1. aluminum antimonide (AlSb) (F-43m, #216), coherent twin boundary with (111) as the twin plane, rotational twin, p-type, carrier concentration 10×10^20 cm^-3: r2SCAN normal displacement across the fault (positive for expansion) 0.021 Å
2. Si–O bond cleavage by HF in the low-k organosilicate cluster model Si(CH₃)₃-OSiH₃ in aqueous solution, 3 additional explicit water molecules, 1 M etchant, associative mechanism: DLPNO-CCSD(T)/CBS//B3LYP-D4 plus ωB97M-V/SMD solvation (remark: this method missed its lab check; in ωB97M-V/SMD it lies below a neighboring minimum, so is no barrier from that side) first transition-state Gibbs energy referenced to infinitely separated reactants (silicon–fluorine bond formation and 2 hydrogen transfers, 25 °C) 120.6 kJ mol⁻¹, ΔG_TS2 (Si-O breaking + 2 H transfers, T = 25 °C, relative to the free reactants) 117.6 kJ mol⁻¹
3. isolated B⁰–C⁰ atom pair, most stable electronic state found, E = 0 for the dissociated atoms: scalar-relativistic CCSD(T) (remark: not checked against measurements; less sure, as one determinant describes the pair poorly) V(r = 0.8 Å) 20.69 eV
4. Fe5 cluster adsorbed on clean TiN(100), without surface reaction: RPBE (remark: the same calculation in r2SCAN+rVV10 missed its lab check; its magnetic state differs between methods) energy of the heaped or upright form less the flat-lying form -0.80 eV
5. ZrO₂ in the polar orthorhombic Pca2_1 phase, film orientation (011), biaxial strain ε = -3%: LDA (remark: not checked against measurements) mean static k value at fixed strain 24.3, out-of-plane static dielectric constant at fixed strain 25.6, average high-frequency dielectric constant ε∞ 5.52, static dielectric constant along the long a axis at fixed strain 19.7, static dielectric tensor component ε22 at constant strain 25.8, static relative permittivity εr along the polar c-axis at constant strain 27.5
6. baddeleyite-type hafnium oxide, B-on-Hf substitution (B_Hf), charge -1, C1 symmetry, local vibrational mode: the 3rd highest of 3, mostly of atoms other than the defect's B: r2SCAN fractional contribution to the kinetic energy of the mode from one oxygen atom located 1.40 Å from the defect boron 0.38, fractional contribution to the kinetic energy of the mode from one oxygen atom located 1.38 Å from the defect boron 0.31, fractional contribution to the kinetic energy of the mode from one oxygen atom located 1.36 Å from the defect boron 0.27, mode kinetic energy fraction on the defect B 0.03
7. amorphous Si3N4 with 4.3 NH2 and 4.3 NH per nm², surface N atom (bonded to H and Si, and to Hf of the adsorbate; 0.8 Å below the adsorbate-free surface's top heavy atom) beside the adsorbed product of the step N-H* + Hf(NMe2)4 → N-Hf(NMe2)3* + HNMe2, coverage 0.86 per nm²: r2SCAN+rVV10 (remark: one small patch, and a learned potential made the glass; the surface is metastable, as it has a lower form; the product may have lower forms) r(N-H) 1.02 Å, r(N-Si) 1.71 Å, N–Hf(ads) bond length 2.09 Å
8. gas-phase reaction HfCp2Me2 + NH3 → HfCp2Me(NH2) + CH4: transition-state theory on ωB97M-V//PBE0-D3(BJ) (remark: not checked against measurements; the barrier from the reactants' complex may be much higher) log10 k_eff (s⁻¹) per molecule at 100 Pa co-reactant pressure and 200 °C -7.3, log10 k_eff (s⁻¹) per molecule at 100 Pa co-reactant pressure and 300 °C -5.7, log10 k_eff (s⁻¹) per molecule at 100 Pa co-reactant pressure and 400 °C -4.5
9. α-Al2O3 (R-3c), Pd on Al's site, charge +1: HSE06 on-site force constant of Pd along the softest direction 46.7 eV/Å², on-site force constant of Pd along the intermediate principal axis 49.6 eV/Å², largest eigenvalue of the on-site force-constant matrix of Pd 49.6 eV/Å²
10. amorphous TiO2 with 4.1 OH per nm², reaction O-H* + RuCp2 → O-Ru(C5H5)* + CpH (RuCp2 = bis(cyclopentadienyl)ruthenium), 1.46 nm² cell: r2SCAN+rVV10 (remark: one patch of a glass that a learned potential made) Ru-O distance of the bond formed in the reaction, in the product geometry 2.10 Å
11. gas-phase reaction between MoO₂F₂ and CH₃OH yielding the addition product MoO(CH₃O)(OH)F₂: transition-state theory with Eckart tunneling on r2SCAN-D4//ωB97X-D3(BJ) (remark: not checked against measurements; may be far slower at low pressure) log10 of the bimolecular rate constant in cm³/(molecule·s) at 100 °C (high-pressure limit) -17.7, log10 of the bimolecular rate constant in cm³/(molecule·s) at 200 °C (high-pressure limit) -17.1, log10 of the bimolecular rate constant in cm³/(molecule·s) at 300 °C (high-pressure limit) -16.6, log10 of the bimolecular rate constant in cm³/(molecule·s) at 400 °C (high-pressure limit) -16.3
12. In-Ga-Zn oxide (amorphous, 2:1:1 metal atomic ratio), O atom (bonded to 1 In and 2 Ga; 3.10 Å from the defect) at an O vacancy (charge 0; the missing O was bonded to 2 In and 2 Zn; nearest metals In at 1.3 Å, In at 1.8 Å, Zn at 2.3 Å, Zn at 2.7 Å and Ga at 3.5 Å): HSE06 on r2SCAN geometries (remark: such values missed their lab check; a learned potential made the glass; includes a lasting rearrangement of the glass) ¹⁷O quadrupole coupling constant (C_Q) 5.12 MHz
13. the gas-phase dissociation Hf(OMe)4(CO) → Hf(OMe)4 + CO: ωB97M-V//ωB97X-D3(BJ) (remark: not checked against measurements) BDE at 0 K 0.10 eV
14. the gas-phase dissociative electron attachment e⁻ + Cr(PF3) → Cr + PF3⁻: CCSD(T)//ωB97X-D3(BJ) (remark: not checked against measurements) reaction threshold energy from thermochemistry at 0 K 0.48 eV
15. I2 stacking fault on (0001) in a random wurtzite Al0.667In0.333N alloy, no segregation: r2SCAN (remark: this method missed its lab check; one plane may not have kept its fault) stacking-fault energy γSF 110 mJ/m²
16. aqueous acid–base equilibrium [LaF₃(H₂O)₅] ⇌ [LaF₃(OH)(H₂O)₃]⁻ + H⁺ + H₂O: PBE0-D3(BJ)/SMD//B3LYP-D4 with no outer waters and a literature proton hydration energy (remark: the same calculation in ωB97M-V/SMD missed its lab check; the method's mean absolute error on like measurements is 4.1 log units) −log Ka at 25 °C 14.1